Simulation summary

[RPBE ΔSCF on r²SCAN+rVV10 geometries] clean RuAl(110), surface Al atom (bonded to 6 Ru and 3 Al, and to C and W of the adsorbate; 0.1 Å below the adsorbate-free surface's top heavy atom) beside intact adsorbed W(CO)6, adsorption density 1.00 nm⁻² (remark: its lab check passed, but had no case like this; its calibration, in a metal, may not carry over; at best metastable, as a reacted form is lower): core-level Al 2p3/2 binding energy (from the Fermi level, calibrated to one measured line) = 72.28 eV
[HSE06] polar orthorhombic (Pca21) Hf0.5Zr0.5O2 with W on 6.25% of the cation sites and compensating vacancies on 3.12% of the cation sites, stress-free, one quasi-random Zr15Hf14W2O64 cell: mean static permittivity (at fixed strain) = 25.1, static permittivity along the long axis a (at fixed strain) = 21.4, static permittivity along b (at fixed strain) = 25.6, static permittivity along the polar axis c (at fixed strain) = 28.3